Simulation summary

r2SCAN+rVV10 predicts that the (10-11) surface of Sr3Pt2 (R-3) has a work function Φ of 2.81 eV. r2SCAN gives a (301)-oriented surface of tetragonal Pt2Ho3 (P4/mbm, #127) a work function Φ of 3.16 eV. r2SCAN gives a (0001)-oriented surface of trigonal Ti4Au2N3 (P-3m1, #164) a work function Φ of 4.27 eV. r2SCAN predicts that the (100) surface of IrCd4 (Im-3m) has a work function Φ of 3.78 eV. r2SCAN predicts that a (110)-oriented surface of cubic FeNbAs (F-43m, #216) (ISPIN = 1) has a work function Φ of 4.00 eV. r2SCAN gives a (011)-oriented surface of monoclinic Pd13Fe (C2/m, #12) a work function Φ of 4.88 eV. r2SCAN gives a (010)-oriented surface of orthorhombic Nb14O17 (Cmmm, #65) a work function Φ of 2.97 eV. r2SCAN gives a (211)-oriented surface of orthorhombic CdPt2Ti (Pmmn, #59) a work function Φ of 4.47 eV. r2SCAN+rVV10 gives a (110)-oriented surface of cubic ZnGd3O (Pm-3m, #221) a work function Φ of 2.87 eV. r2SCAN predicts that a (02-21)-oriented surface of rhombohedral BeRu7Ti6 (R-3, #148) has a work function Φ of 4.17 eV. PBEsol gives a (100)-oriented surface of δ′-Ti2N (I4_1/amd, #141) a work function Φ of 3.32 eV. r2SCAN predicts that the (100) surface of Pt8Zn (I4/mmm) has a work function Φ of 5.19 eV.